Simulation summary

F6 Ge1 Sr1 (space group Fm-3m), (110)-oriented surface, 11.9 Å thick film by DFT (PBEsol) → E_vac − E_VBM 8.18 eV
Sc2O2ClBr, sheet by MS-PBEl (remark: doubtful) → E_vac − E_VBM 7.55 eV
Bi2 Ca1 O4 (space group C2/m), (001)-oriented surface, 12.2 Å thick film by SOGGA → E_vac − E_VBM 5.50 eV
Cu2 S3 Si1 (space group Fdd2), (010)-oriented surface, 11.0 Å thick film by DFT-LDA → E_vac − E_VBM 5.33 eV